* MgCdZnSe3 (No. 156): r²SCAN formation energy -1.0 eV per atom
* Cu2In2S3Se (No. 5): SevenNet-l3i5 (machine-learned potential) bulk modulus 62 GPa
* LaTi2BiO6 (R32), +0.8% biaxial strain in the (0001) plane: LDA density of states within about 0.2 eV of the Fermi level 0.393 states/eV per atom
* CdZnSSe (No. 8), -3% (010) biaxial strain: Stillinger-Weber (force field) energy relative to the unstrained cell 17.89 meV/atom, mean in-plane stress, positive in tension -4.096 GPa
* B31 nickel monosilicide, -1.2% (001) biaxial strain: PBEsol theoretical band gap 0.0 eV [measured: unstrained NiSi (Pnma): band gap = 0 eV (metallic, no gap)]
* SnGe3Si2N8 (Imm2), -1% biaxial strain in the (001) plane: PBEsol longest distance from Si to its first shell of neighbours 1.949 Å, strain normal to the (001) plane 0.976 %
* VW2NbS8 (P3m1): PBE largest spin moment on one atom 0.612 μB
* K3Li3PAs (No. 160): PBEsol mean electron effective mass 0.20 electron masses